We ran MACE-MPA-0 (machine-learned potential) on K3RhO4 (I4/mmm, no. 139) and found that its compression modulus is 35 GPa.

When Zr3Ta5N6 (C2/m, no. 12) (lattice parameters set to Ta5Nb3N6 values) is calculated with PET-OMat-S (machine-learned potential), the compression modulus is 312 GPa.

When Mg4GaSn5 (P4/mmm, no. 123) is calculated with PET-OMAD-S (machine-learned potential), the compression modulus is 48 GPa.

When YPdAl5 (P4/mmm, no. 123) is calculated with BLYP, the compression modulus is 71 GPa.

We ran PET-OMat-S (machine-learned potential) on Mg3Pt2Ga4 (C2/m, no. 12) and found that its compression modulus is 83 GPa.

When InNiGaF6 (P312, no. 149) is calculated with PET-OMat-S (machine-learned potential), the compression modulus is 38 GPa.

When rock-salt yttrium arsenide (Fm-3m, no. 225) is calculated with PET-MAD-S 1.6 (machine-learned potential), the compression modulus is 75 GPa.

We ran rev-vdW-DF2 on InPS2Se2 (P1, no. 1) and found that its compression modulus is 24 GPa.

We ran rVV10 on C7H10Se5 (P1, no. 1) and found that its compression modulus is 13 GPa.

We ran PBEsol on Sr4CaS5 (I4/mmm) and found that its compression modulus is 54 GPa.

When CsZn4Sb2As (P4/mmm, no. 123) is calculated with PBEsol, the compression modulus is 31 GPa.

When HfSn2S2Se4 (Cm, no. 8) is calculated with PET-OMat-S+D3(BJ) (machine-learned potential), the compression modulus is 37 GPa.

When LiScRhPt (F-43m, no. 216) (lattice parameters set to MgScRhPt values) is calculated with PBEsol, the compression modulus is 94 GPa.

When SrMgAg2In2 (P-3m1, no. 164) is calculated with HSE06, the compression modulus is 45 GPa.

When Cu4Rh2NiAl7 (C2/m, no. 12) is calculated with PET-OMat-S (machine-learned potential), the compression modulus is 141 GPa.

When Al3Se2S (P3m1, no. 156) (lattice parameters set to Ga3Se2S values) is calculated with rev-vdW-DF2, the compression modulus is 35 GPa.